Compound  Symmetry  System  Method  Remark  Result
a shorted capacitor of tetragonal (P4mm) PbZr0.5Ti0.5O3 (001) between Co-ended CoAl(001) electrodes  -  16 cation planes thick, ending in (Zr,Ti)O2 below and PbO above, ordered alloy, CsCl-type CoAl strained to fit the film, abrupt single-domain model, polarized away from the top interface  r2SCAN+rVV10  not checked against measurements  out-of-plane strain in the film's middle (relative to the bulk at the same in-plane lattice) -0.9 %; mean out-of-plane polar cation-anion offset in the bulk 0.42 Å
Mo3Si  Pm-3n  vacancy-assisted Ta migration, substitutional on the Mo site, paired with a Mo vacancy, chemical potentials limited by the elemental phases or spontaneous vacancy formation, competing compounds neglected  r²SCAN  this method missed its lab check; an upper bound; diffusion in real samples may be far faster  activation energy of diffusion with equilibrium vacancies (Mo-rich) 5.53 eV; activation energy of diffusion with equilibrium vacancies (Si-rich) 5.09 eV
bare MgO(100)  -  reaction Mg* + 2 HCl(g) + CH3CN(g) → Mg vacancy holding 2 H + MgCl2(CH3CN)(g) at a top Mg atom (originally bonded to 5 O), 1.41 nm² cell  HSE06-D3(BJ)//r2SCAN+rVV10  not checked against measurements  overall reaction energy per atom removed 0.18 eV
isolated slab with 6 metal-atom layers built from bulk ferroelectric Pca21 ZrO2 in the (111) orientation  -  P_s ∥ c, OH⁻-covered positive face and H⁺-covered negative face (1 each), 2 Gd on Zr and 1 V_O per 46 Å² cell, dopants in the surface cation layer under the H⁺  r2SCAN+rVV10  not checked against measurements; includes a lasting rearrangement of the host  solution energy (taking up bixbyite Gd2O3 and giving off monoclinic ZrO2) -0.497 eV per Gd
near-interface arsenic vacancy at the Al2O3/In0.5Ga0.5As(001) interface with cation termination  -  2.0 Å into the In0.5Ga0.5As from interface 1, the upper cation-terminated (001) face of In0.5Ga0.5As against Al2O3, at a site bonded to 2 Ga + 2 In, Fermi level at the VBM of In0.5Ga0.5As, against grey As  r²SCAN  one site in one model; not checked against measurements  formation energy (charge +3) 2.51 eV; formation energy (charge +2) 2.46 eV
fluorinated (-111) surface of monoclinic ZrO2 with 18.0 F atoms per nm²  -  ligand transfer F* + SiBr4 → Br* + SiFBr3, which hands Br to a top Zr atom (originally bonded to 5 F and 3 O), 1.33 nm² surface cell  RPBE//r2SCAN+rVV10  r2SCAN+rVV10 missed its lab check on barriers; no saddle was found; the product has a lower form; the starting site has a lower form; the surface is metastable, as it has a lower form  activation barrier (from the adsorbed state) 0.71 eV; overall barrier (largest rise from any state to a later one, desorption included) 1.44 eV
an N dangling bond (backed by two Si) with added H near the interface of SiO2 on Si3N4 (model 2)  -  1.6 Å into the amorphous Si3N4 from interface 2  HISS  one site in one model; a metastable level in HSE06; the glass itself may hold the carrier; a lower structure may be missing; the carrier is trapped on other atoms nearby; the same calculation in HSE06 missed its lab check  transition level above valence band of amorphous Si3N4 (+1/0) 0.24 eV
transition state of the gas-phase ligand exchange SiH3N(CH3)2 + Ga(CH3)3 → SiH2(CH3)(N(CH3)2) + GaH(CH3)2  -  on the singlet surface  ωB97X-D3(BJ)  -  Ga-H distance (forming bond) 1.70 Å; Ga-H Mayer bond order (forming bond) 0.39
alpha-quartz O2Si  -  B interstitial defect, overall spin moment 1 μB when the defect charge is 0, 0 μB when it is -1, metastable arrangement when it is -1  HISS  one charge is never the lowest (negative U); a lower electronic state was found; such values missed their lab check  vertical photoionization energy (electron release from charge -1) 4.83 eV; vertical emission energy if radiative (hole capture at charge -1) 4.14 eV
polar orthorhombic HfO2  Pca2_1  C-for-O substitution neighboring a La-for-Hf substitution, charge -1, at a 4-fold site of O, C1 symmetry, local vibrational mode: the only one, an asymmetric Hf-C-Hf stretch  r²SCAN  its lab check passed, but had no case like this  harmonic wavenumber 879 cm-1; harmonic wavenumber (¹³C in place of ¹²C at the defect's C) 850 cm-1
bare Rh(111) surface  -  ordered monolayer of the carboxylic acid C8H8O2 (R-COOH → RCOO* + ½ H2, R = benzyl), molecules packed at 4.6 per nm², 2 to a cell  rev-vdW-DF2  -  mean number of bonds to the surface 2 per molecule; mean bond length from the molecule's O to the surface's Rh 2.08 Å
amorphous InGaZnO4 (cooled at 3 K/ps)  -  O atom (bonded to 1 In, 1 Ga and 2 Zn; 3.03 Å from the defect) at an O vacancy with one H 2.2 Å away (charge -1; as H on metal; the missing O was bonded to 2 Ga and 1 Zn; the metals nearest to the vacant site are Ga at 1.6 Å, Ga at 1.6 Å, Zn at 2.1 Å, Ga at 3.2 Å and Zn at 3.4 Å)  r²SCAN  such values missed their lab check; a learned potential made the glass; metals trap two of the electrons, and in HSE06 such forms are almost never as stable as charge +1  quadrupole coupling C_Q of ¹⁷O 2.29 MHz; field-gradient asymmetry η 0.59
gaseous Ir(SiH3)2Cl3  -  -  PBE0-D3(BJ)//ωB97X-D3(BJ)  a species has a lower, rearranged form; strong spin-orbit coupling is left out  energy of the triplet relative to the singlet 18.7 kJ/mol
gas-phase ligand exchange Ta((CH3)3CN)(N(CH3)2)3 + BH3 → TaH((CH3)3CN)(N(CH3)2)2 + BH2N(CH3)2  -  -  transition-state theory with Eckart tunneling on ωB97M-V//ωB97X-D3(BJ)  not checked against measurements; in ωB97M-V at 300 °C it's limited by collisions, so only an upper bound; overstated, as the saddle lies below the reactants  log10 of the rate constant in cm³ molecule⁻¹ s⁻¹ (100 °C, high-pressure limit) -9.2; log10 of the rate constant in cm³ molecule⁻¹ s⁻¹ (200 °C, high-pressure limit) -9.2; log10 of the rate constant in cm³ molecule⁻¹ s⁻¹ (300 °C, high-pressure limit) -9.1; log10 of the rate constant in cm³ molecule⁻¹ s⁻¹ (400 °C, high-pressure limit) -9.1
Al2Cu  I4/mcm  freestanding 0.75-nm-thick (101)-oriented thin film, 12 atomic layers thick, terminated on each side by Al 0.34 Å above the next Cu plane before relaxation, ordered top-side O adsorption at 4.3×10¹⁴ atoms/cm², [010] transport at 300 K  r²SCAN  not checked against measurements  ballistic conductance per width (Fermi level shifted by -0.2 eV) 4.74 G₀/nm; ballistic conductance per width (Fermi level shifted by -0.1 eV) 4.23 G₀/nm; ballistic conductance per width (Fermi level shifted by +0.1 eV) 4.56 G₀/nm; ballistic conductance per width (Fermi level shifted by +0.2 eV) 5.22 G₀/nm
Ge(111), with one Cl on each top Ge atom, after adsorbing 3.2 Cl per nm²  -  removal of one surface atom as GeCl2(g), 1.25 nm² cell  RPBE//r2SCAN+rVV10  not checked against measurements; a rebuilt layer, which a real surface needn't reach; an upper bound  removal energy (at the easiest site found, with any ligands taken from the surface) 0.12 eV